Simulation summary

With r2SCAN+rVV10//rev-vdW-DF2, we obtain for cyclo[CCCHCHCH] adsorbed on Ir(100) (remark: the same calculation in rev-vdW-DF2 missed its lab check) an energy of formation from CH4(g) and H2(g) of 5.17 eV.